Computed values

PBEsol + Boltzmann transport run on pristine Si-terminated (001) surface of C11b MoSi2, (Mo) subsurface layer 1.29 Å below the top layer as cut, p(1×1) cell (remark: the same calculation in r2SCAN missed its lab check on pure metals) finished: 1 - p (0 for a specular surface) = 0.000, resistivity size-effect coefficient per surface, Δρ × t, thick-film limit = 0.01 μΩ cm nm, degree of diffuse electron scattering 1 - p without relaxation (0 when purely specular) = 0.000, surface-scattering contribution to the resistivity–thickness product per surface, thick-film limit, for fully diffuse scattering (p = 0) = 58.18 μΩ cm nm
r2SCAN with HSE06 band edges run on monoclinic hafnia, C on the O site, 4e site, 3×Hf + 1×O coordination, d_avg = 2.19 Å, optimal growth limit for incorporation, with μ_C − μ_C(elemental) = 0 eV and μ_O − μ_O(elemental) = -4.62 eV (remark: an unsure finite-size correction; not checked against measurements) finished: ΔEf(q = +4) with the Fermi energy at the VBM = -5.90 eV
ωB97M-V//ωB97X-D3(BJ) run on dissociative electron attachment to gas-phase CuF2 yielding F⁻ and CuF (remark: not checked against measurements) finished: thermochemical threshold at 0 K = 0.42 eV
optB88-vdW//rev-vdW-DF2 run on SiH4(ad) + Br(ad) → SiH3(ad) + HBr(ad) on TiSi2(021) (C49 phase, Si termination, a < c < b) (remark: the same calculation in rev-vdW-DF2 missed its lab check; DFT didn't follow the whole path) finished: activation barrier with respect to the separately adsorbed reactants = 0.96 eV
PBEsol ΔSCF on r2SCAN geometries run on β-silicon nitride, Ge on the Si site next to O on the N site, charge -1, on the N site with 3 Si at 1.73 Å, atom: O with 2 Si at 1.63 to 1.64 Å, part of the defect (remark: such values missed their lab check) finished: O 1s BE shift referenced to the oxygen-on-nitrogen defect with charge +1 = -2.83 eV
DFT-HSE06 run on tetragonal (P42/nmc) HfO2 with Lu on 3.12% of the cation sites and Ta on 3.12% of the cation sites, stress-free, one quasi-random Hf30LuTaO64 cell (remark: not checked against measurements; the tetragonal cell is distorted, and is tetragonal only on average) finished: shortest lattice parameter of the pseudocubic cell = 5.071 Å, intermediate axis length of the pseudocubic unit cell = 5.091 Å, longest pseudocubic lattice parameter = 5.193 Å
TASK run on oxygen vacancy with incorporated sulfur near the interface between amorphous Al2O3 and the amorphous In3GaZn2O8 beneath it, 0.4 Å deep in a-In3GaZn2O8, measured from interface 1 (remark: one site in one model; the glass itself may hold the carrier; the passivant doesn't stay bonded at the defect; includes a wider rearrangement of the stack; an unsure charge correction; the same calculation in HSE06 missed its lab check) finished: (+4/0) charge transition level above the VBM of amorphous In3GaZn2O8 = 0.85 eV
PBE0-D3(BJ)//ωB97X-D3(BJ) run on gaseous SiPh⁻, triplet, anion of: phenylsilicon (remark: the singlet is spin-contaminated, so the true gap is probably about twice this) finished: singlet energy relative to the triplet (without ZPE) = 0.19 eV
scalar-relativistic LDA run on Cl + Ag system (two neutral atoms in free space), lowest-energy state found, zero impact parameter, as a function of c.m. collision energy (remark: not checked against measurements) finished: closest-approach distance at 1000 eV = 0.565 Å, closest-approach distance at 3000 eV = 0.3855 Å
ωB97X-D3(BJ) run on gaseous SiEtF3⁻, doublet, anion of: ethyltrifluorosilane (remark: the ion is at best metastable) finished: widest angle at silicon between two Si–F bonds = 163 degrees
ωB97M-V//ωB97X-D3(BJ) run on gas-phase ion-pair formation e⁻ + InMe(NH2) → InMe⁺ + NH2⁻ + e⁻ (remark: not checked against measurements) finished: thermochemical threshold at 0 K = 8.38 eV
PBE0-D3(BJ)//ωB97X-D3(BJ) run on gas-phase ion-pair formation e⁻ + SiMe(OMe)3 → SiMe(OMe)2⁺ + OCH3⁻ + e⁻ (remark: not checked against measurements) finished: thermochemical threshold at 0 K = 9.57 eV